1. trigonal WTiHfN3 (No. 156): PBEsol density of states N(E) averaged over approximately EF ± 0.2 eV 0.478 states/eV per atom
2. rhombohedral ordered Ge0.5Sn0.5MoTe3 (No. 146), -1.5% biaxial strain in the (0001) plane: PBE+D2 density of states N(E) averaged over approximately EF ± 0.2 eV 0.497 states/eV per atom, DOS spin polarization near EF 74.67 %, maximum atom-resolved spin moment 1.752 Bohr magnetons
3. InSn4 (Ccce): LDA density of states N(E) averaged over approximately EF ± 0.2 eV 0.523 states/eV per atom
4. monoclinic ordered CuGeSe1.5Te0.5 (No. 6): LDA density of states N(E) averaged over approximately EF ± 0.2 eV 0.440 states/eV per atom